| formula | symmetry | case | functional | remark | result |
|---|---|---|---|---|---|
| HCHO(ads) → HCO(ads) + H(ads) on Mo(110) at a PF3 precoverage of 3.6 nm⁻² | - | slab cell with a surface area of 1.12 nm² | rev-vdW-DF2 | this method missed its lab check on clean surfaces' barriers | energy barrier for the surface reaction from the adsorbed initial state 0.41 eV; reverse activation barrier from the separately adsorbed products 0.82 eV; difference in gas-referenced transition-state energy between the covered and clean surfaces (covered − clean) -0.06 eV |
| a-In–Ga–Zn–O with cation ratio In:Ga:Zn = 3:1:1 | - | O atom (bonded to 2 In and 1 Zn; 3.23 Å from the defect) at an O vacancy holding one H (charge +1; as H on metal; the missing O was bonded to 2 In and 1 Ga; nearest metals Ga at 1.8 Å, In at 2.1 Å, In at 2.6 Å, In at 3.2 Å and In at 3.7 Å) | LAK on r2SCAN geometries | such values missed their lab check; a learned potential made the glass; the sign means little, as η is near 1 | ¹⁷O quadrupolar coupling constant C_Q -4.68 MHz |
| bixbyite Y2O3 | - | Vac_Y–Ge_Y center, charge -1, spin 1/2, on the Y site with 6 O at a mean 2.28 Å and the Y site with 6 O at a mean 2.28 Å, about C1 symmetry, nucleus: Y with 6 O at 2.20 to 2.49 Å, 2.21 Å from the atom with the most spin | r2SCAN on HSE06 geometries | this charge is never the stable one; the isotropic part lacks core polarization | A_iso(⁸⁹Y) 8.90 MHz; axial component b of the ⁸⁹Y hyperfine tensor (where A∥ = a + 2b) -0.12 MHz |
| H-terminated Si(110) (one H per top Si atom) with 4.8 H per nm² replaced by I | - | 1.25 nm² slab cell | r2SCAN+rVV10 | this method missed its lab check on level shifts | change in vacuum level on surface modification, aligned to the potential in the slab interior 0.53 eV |
| Ga in place of one Ni atom in the top plane of the ferromagnetic Ni(100) surface | - | - | rev-vdW-DF2 | - | Ga height above the topmost atoms of the clean surface 0.20 Å; off-center displacement of Ga 0.20 Å; distance from the gallium atom to its nearest nickel neighbor 2.48 Å; AIM atomic charge q_Ga 0.30 e; Δm_tot of the slab -1.9 μB; maximum host-atom displacement 0.01 Å |
| amorphous Ga-Zn mixed oxide with a molar Ga-to-Zn ratio of 1:2 | - | O atom (bonded to 1 Ga and 2 Zn; to 1 Ga and 3 Zn without the defect; 2.60 Å from the defect) at an O vacancy holding one H (charge -1; as H on metal; the missing O was bonded to 4 Zn; nearest metals Zn at 1.7 Å, Zn at 2.0 Å, Zn at 2.3 Å, Zn at 2.7 Å and Zn at 3.3 Å) | r²SCAN | such values missed their lab check; a learned potential made the glass; it may ionize in a larger cell; metals trap two of the electrons, and in HSE06 such forms are almost never as stable as charge +1; includes a lasting rearrangement of the glass | ¹⁷O quadrupolar coupling constant C_Q 4.70 MHz; EFG asymmetry parameter η 0.82 |
| α-quartz SiO2 | - | Ga_Si–C_O center, lowest formation energy configuration for each q | r²SCAN | the supercell may bias an open shell's anisotropy; not checked against measurements | lowest eigenvalue of the elastic dipole tensor in charge state 0 (positive for lattice expansion) -13.1 eV; median of the three elastic dipole tensor eigenvalues for the defect with charge 0 (positive when the crystal tends to expand) 0.6 eV; maximum eigenvalue of the elastic dipole tensor Pij for q = 0 (positive = expansive) 16.0 eV |
| a-InGaZnO4 at a low density of 5.53 g/cm³ | - | O atom (neighbours Ga at 1.90 Å (which has 4 O), Ga at 1.94 Å (5 O), Zn at 2.12 Å (5 O), In at 2.17 Å (6 O)), sample 5, generated by quenching, no defect introduced, smeared by 1 eV, energy axis anchored to the peak position measured for ZnO | r2SCAN with a full core hole | not checked against measurements; a learned potential made the glass | O K-edge σ_abs at peak 1 of 2 1.22 Mb; O K-edge XANES peak height (absolute cross section, 2nd of 2 peaks) 0.56 Mb |
| Si-Si bond of the silicon cluster model SiH3-SiH3 undergoing oxidation by HO2⁻ in aqueous solution | - | stepwise oxidative pathway, 1 M etchant, 4 added explicit waters | DLPNO-CCSD(T)/CBS//B3LYP-D4 plus ωB97M-V/SMD solvation | this method missed its lab check; the change with temperature is unreliable | log10 of the Eyring rate constant per bond (s⁻¹) at 80 °C and 1 M etchant 4.4 |
| amorphous Ga-Zn mixed oxide with a molar Ga-to-Zn ratio of 2:1 | - | O atom (bonded to 3 Ga; 3.85 Å from the defect) at interstitial H (charge +1; as a hydroxyl; nearest metals Ga at 2.3 Å, Ga at 2.5 Å, Ga at 2.5 Å, Ga at 2.7 Å and Zn at 2.8 Å) | HSE06 on r2SCAN geometries | such values missed their lab check; a learned potential made the glass; includes a lasting rearrangement of the glass | ¹⁷O quadrupolar coupling constant C_Q 5.97 MHz |
| monoclinic HfO2 | P21/c, No. 14 | H_i–Sc_Hf center, defect charge -1, electron spin 1/2, point symmetry ~C1 | HSE06 | this charge is never the stable one | spin population summed over all H atoms 0.18 electrons; spin population summed over all Hf atoms 0.50 electrons; spin population summed over all O atoms 0.32 electrons; spin population summed over all Sc atoms 0.01 electrons |
| the gas-phase dissociation SeMe(NEt2)⁺ → Se(NEt2) + CH3⁺ | - | - | ωB97M-V//ωB97X-D3(BJ) | not checked against measurements; the ion is at best metastable | dissociation energy at 0 K 4.79 eV |
| ligand-exchange pathway from HfH(CH3O)3 + BH3 to HfH2(CH3O)2 + BH2OCH3 in the gas phase | - | - | collision-limit rate theory on r2SCAN-D4//ωB97X-D3(BJ) | not checked against measurements; no saddle was found, and the real rate may be far lower; the pair may be trapped as a complex | log10 of the upper-bound bimolecular rate constant in cm³/(molecule·s) at 100 °C (high-pressure limit) -12.2; log10 of the upper-bound bimolecular rate constant in cm³/(molecule·s) at 200 °C (high-pressure limit) -11.2; log10 of the upper-bound bimolecular rate constant in cm³/(molecule·s) at 300 °C (high-pressure limit) -10.5; log10 of the upper-bound bimolecular rate constant in cm³/(molecule·s) at 400 °C (high-pressure limit) -10.0 |
| monoclinic ZrO2, space group P21/c, doped with terbium (12.5% of cation sites) and containing 3.12% compensating oxygen vacancies | - | zero pressure, one Zr28Tb4O62 SQS | r2SCAN+rVV10 | - | monoclinic β angle 98.8 degrees; volume per cation site 35.80 Å3 |
| zinc blende ZnS doped with 25% Mg on the cation sites | - | zero pressure, one Zn36Mg12S48 SQS | LDA | not checked against measurements | total energy difference with respect to the wurtzite phase -0.8 meV per formula unit |
| fluorinated wurtzite ZnO(10-10) with 11.9 F per nm² | - | F atom (bonded to 3 Zn of the surface) of reacted HF (split into F (on Zn) and H (on O)), adsorbed at a surface density of 0.75 × 10¹⁴ per cm² | PBEsol ΔSCF on r2SCAN+rVV10 geometries | its lab check passed, but had no case like this; the surface is metastable, as it has a lower form; other products may be lower | F 1s binding energy (referenced to the vacuum level of the adsorbate-free surface, calibrated to one measured line) 691.33 eV |
| the gas-phase ligand exchange Al(C2H5)F2 + Zn(C2H5)2 → Al(C2H5)2F + Zn(C2H5)F | - | - | collision-limit rate theory on ωB97M-V//ωB97X-D3(BJ) | not checked against measurements; no saddle was found, and the real rate may be far lower; one step's saddle wasn't found in DFT | log10 of the upper-bound bimolecular rate constant in cm³/(molecule·s) at 100 °C (high-pressure limit) -20.1; log10 of the upper-bound bimolecular rate constant in cm³/(molecule·s) at 200 °C (high-pressure limit) -17.8; log10 of the upper-bound bimolecular rate constant in cm³/(molecule·s) at 300 °C (high-pressure limit) -16.3; log10 of the upper-bound bimolecular rate constant in cm³/(molecule·s) at 400 °C (high-pressure limit) -15.3 |
| wurtzite GaN | - | Ga_i–Ca_Ga center, charge +2, atom: N with 3 Ga at 1.87 to 1.96 Å and 1 Ca at 2.09 Å, 2.1 Å from the defect | HSE06 ΔSCF on r2SCAN geometries | such values missed their lab check | N 1s binding energy shift with respect to the pristine bulk -0.21 eV |
| m-ZrO2 | - | N_O–C_O center, charge +2, spin 1/2, on the O site with 3 Zr at a mean 2.09 Å and the O site with 3 Zr at a mean 2.09 Å, about C1 symmetry, nucleus: C with 1 N at 1.23 Å and 2 Zr at 2.29 to 2.41 Å, part of the defect and with the most spin | PBEsol on HSE06 geometries | - | A_iso(¹³C) 21.5 MHz; anisotropic ¹³C HFC A_aniso (A∥ = A_iso + 2A_aniso) 32.0 MHz; spin density integrated over the atom's Voronoi cell 0.345 electrons |
| a-In–Ga–Zn–O with cation ratio In:Ga:Zn = 1:2:1 | - | Zn atom (bonded to 4 O at 1.93 to 1.98 Å) (the lower in coupling of 2 such), pristine structure from quench run 7 | HSE06 on r2SCAN geometries | such values missed their lab check; a learned potential made the glass | C_Q(⁶⁷Zn) -15.9 MHz |
| the reaction N2H4* → 2 NH2* on Ru(0001) precovered with 1.3 dmbd per nm² | - | 1.59 nm² cell, dmbd: 2,3-dimethylbutadiene | harmonic transition-state theory on optB88-vdW//rev-vdW-DF2 | the same calculation in rev-vdW-DF2 missed its lab check on clean surfaces' barriers; any barrier to entering the layer is left out | common logarithm of the reaction probability per surface collision from the gas phase at 300 °C, layer blocking not included 0.0 |
| ordered Hf0.5Zr0.5O2 | Pc, No. 7 | Sb_Hf, spin state with total moment 1 μB for defect charge 0 and 0 μB for defect charge -1 | HSE06 | one charge is never the lowest (negative U); the host also self-traps holes; such barriers missed their lab check, and real ones can be far lower | ΔEb for hole capture, q = -1 (classical, from potential energy curves along the configuration coordinate) 0.89 eV; hole capture barrier from Marcus theory (initial charge state -1) 0.65 eV |
| c-BAs | - | Co_B, charge state -1, 3 unpaired electrons | r2SCAN + T-matrix | not checked against measurements; leaves out scattering by the defect's spin or reorientation | frequency of the lowest phonon-scattering resonance, sharp or broad, determined from scattering phase shifts 3.9 THz |
| the aqueous conversion of [Hg(CH2N5)2(H2O)2] (distorted seesaw, singlet, ligand bound by 2 ring N) to [Hg(CH2N5)2] (linear, singlet, ligand bound by 2 ring N) | - | balanced by liquid water; ligand, in any protonation state: 5-aminotetrazolate | ωB97M-V/SMD//B3LYP-D4 with no outer waters | not checked against measurements | standard Gibbs energy difference (products − reactants) at 25 °C -6.0 kJ mol⁻¹ |
| aqueous oxidation of the Si-H bond of Si-H on the dimer of a nine-atom cage cut from Si(100) and capped with H (a cluster model of silicon) by peracetic acid with HF | - | +3 explicit H2O, [preassociated etchant] = 1 M, one-step oxidation | ωB97M-V/SMD//B3LYP-D4 | this method missed its lab check | Δ‡G at 25 °C (greatest increase from the reactants or any preceding local minimum) 133.4 kJ mol⁻¹; decadic logarithm of the Eyring–Polanyi rate per bond in s⁻¹ at 25 °C with the pre-formed etchant complex at 1 mol dm⁻³ -10.6 |
| clean GaAs(001) beta2(2x4) | - | reaction H2O(g) → OH* + H* (dissociative adsorption; OH goes to the Ga atom and H to the As atom) at a threefold atom at the trench's edge and the dimer atom that it bears (bare Ga and bare As), in-plane supercell area 2.55 nm² | transition-state theory on ωB97M-V//r2SCAN+rVV10 | r2SCAN+rVV10 missed its lab check on barriers | decadic logarithm of the rate per available site in 1/s, from the gas phase over the barrier, at 1 Torr and 400 °C -1.2; decadic logarithm of the rate per available site in 1/s, from the gas phase over the barrier, at 1 Torr and 550 °C -0.5; decadic logarithm of the rate per available site in 1/s, from the gas phase over the barrier, at 1 Torr and 700 °C 0.1; log10[k(400 °C)/s⁻¹], starting from the adsorbed state 3.2; log10[k(550 °C)/s⁻¹], starting from the adsorbed state 5.0; log10[k(700 °C)/s⁻¹], starting from the adsorbed state 6.2 |
| adatom-reconstructed clean Ge(111)-2×2 | - | reaction SbH3(g) → SbH2* + H* (dissociative adsorption; SbH2 goes to the Ge adatom and H to the Ge rest atom) at an adatom and the nearest rest atom (bare Ge and bare Ge), in-plane supercell area 1.66 nm² | rev-vdW-DF2//r2SCAN+rVV10 | not checked against measurements | reactant adsorption energy (negative if bound) -0.30 eV; energy of the product relative to the separated reactants -0.98 eV |
| reaction of the HF2⁻ anion with Si(GeH3)(OH)F–GeH3 (model compound for SiGe) that cleaves the Si–Ge linkage in water | - | plus 3 explicit H2O, etchant conc. 1 M, proceeding associatively | LC-ωPBE-D3(BJ)/SMD//B3LYP-D4 | this method missed its lab check | reactant-complex free energy at 25 °C, referenced to the free reactants 21.1 kJ mol⁻¹; Gibbs free energy of the first transition state (Si-F bond formation) relative to the separated reactants at 25 °C 31.0 kJ mol⁻¹; relative free energy ΔG of the adduct IM1 at 25 °C (separated reactants taken as zero) 13.7 kJ mol⁻¹; Gibbs free energy of the second intermediate (bond cleaved, new group on the central atom) relative to the separated reactants at 25 °C 50.4 kJ mol⁻¹; ΔG‡ for H transfer via TS3 measured from the separated reactants at 25 °C 48.6 kJ mol⁻¹; Gibbs free energy of the product complex relative to the separated reactants at 25 °C -99.1 kJ mol⁻¹ |
| FeAl | Pm-3m, No. 221 | fully relaxed (112)[-1-11] shear deformation | r²SCAN | a lower, probably false magnetic state was set aside; run without spin, though a magnetic state lies lower at the highest stress | stored elastic energy under 1.4% shear deformation 0.6 meV/atom; stored elastic energy under 3.5% shear deformation 3.9 meV/atom; stored elastic energy under 7% shear deformation 15.2 meV/atom |
| F/W(110) at a coverage of 7.1 atoms/nm² | - | recoil ejection of WF2 from the surface, kick along the outward normal to the group WF2 as a whole with ligands that it shared with its neighbours, which has 10 W-W and 3 F-W bonds to the surface and whose W lies 1.55 Å below the highest atom, 0.85 nm² cell at 0 K | r2SCAN molecular dynamics | not checked against measurements | outward E_kin of WF2 after escape (estimate for 12.25 eV recoil) 0.59 eV; outward E_kin of WF2 after escape (estimate for 17.91 eV recoil) 6.59 eV |
| A-type La2O3 | - | Ta_i diffusion, path: the lowest for long-range travel within one plane, charge +2 | r²SCAN | not checked against measurements | diffusion barrier 2.21 eV |
| Ga dangling bond (backed by three N) with Si in place of the Ga near the interface of HfO2 on GaN(0001) | - | depth 0.7 Å in the GaN, Ga-polar (0001) face against HfO2, interface 1 | TASK | one site in one model; the same calculation in HSE06 missed its lab check | Fermi level position above the GaN VBM where the stable charge state changes between +2 and +1 1.56 eV; Fermi level position above the GaN VBM where the stable charge state changes between +1 and 0 2.45 eV |